compound & symmetry & system & method & remark & result \\
\hline
MgBiSbF$_{12}$ & P1 & +1.5% biaxial strain in the (001) plane & PET-OMat-S+D3(BJ) (machine-learned potential) & without LO-TO splitting & highest phonon wavenumber at q = 0 (without LO–TO splitting) 670 cm⁻¹ \\
TiTa$_{2}$C$_{2}$ & Immm & - & PET-OMAD-S (machine-learned potential) & - & incompressibility 218 GPa \\
Ta$_{5}$Pt & C2/m & +1.5% biaxial strain in the (100) plane, other dimensions held & PBEsol & - & density of states within about 0.2 eV of the Fermi energy 0.684 states/eV per atom; elastic strain energy 11.88 meV per atom; avg. in-plane stress (+ = tension) 7.073 GPa \\
Cu$_{2}$IrAg & Pmmm & - & MACE-MPA-0 (machine-learned potential) & - & wavenumber of the lowest-lying optical phonon at the Brillouin zone centre (negative if imaginary) 79.98 cm⁻¹ \\
Ga3P2As & P3m1 & on the lattice of Al3P2As & GW (G0W0 from PBE) & - & calculated min. direct gap 1.693 eV \\
cubic CaSiO3 perovskite & Pm-3m & - & r2SCAN & without LO-TO splitting & highest phonon wavenumber at q = 0 (without LO–TO splitting) 739 cm⁻¹ \\
Mg$_{2}$ZnO$_{3}$ & Cmcm & - & r2SCAN & - & average volume per atom 9.4 Å^3/atom \\
La$_{4}$S$_{4}$TeSe & C2/m & - & SCAN+rVV10 & - & conduction-band effective mass 0.67 mₑ \\
Ga$_{2}$AlN$_{3}$ & I-4m2 & +0.8% uniaxial strain along [110] & PET-OMAD-S (machine-learned potential) & - & average volume per atom 11.1 Å^3/atom \\
PbGe$_{2}$SeTe$_{2}$ & P3m1 & - & LDA & - & elastic stiffness coefficient c$_{33}$ 53.84 GPa; elastic stiffness coefficient c$_{44}$ 35.42 GPa; ν$_{VRH}$ 0.226 \\
Hf$_{2}$VAu & P4/mmm & - & rSCAN & - & mean Fermi speed 3.438 10⁵ m/s \\
Ba$_{5}$TeSe$_{4}$ & Immm & - & MACE-MPA-0 (machine-learned potential) & - & ΔE$_{f}$ -1.99 eV per atom \\
PtPdSe$_{4}$ & C2/m & - & r2SCAN+D3(BJ) & - & lattice parameter a 11.90 Å; unit cell dimension b 3.744 Å; c 6.484 Å; mass per unit volume 8.456 g cm⁻³; mean nearest-neighbour distance 2.512 Å; conventional unit cell angle β 123.0 degrees \\
MgCdGe$_{2}$As$_{4}$ & I-4 & +2% uniaxial strain along [100], other dimensions held & PBE0 & - & calculated band gap E$_{g}$ 1.50 eV \\
MgCd$_{3}$B$_{8}$ & P6/mmm & - & BEEF-vdW & - & ΔE$_{f}$ 0.39 eV per atom \\
Hf$_{2}$S$_{3}$Te & P3m1 & - & HSE06 & - & density of states within about 0.2 eV of the Fermi energy 0.137 states/eV per atom \\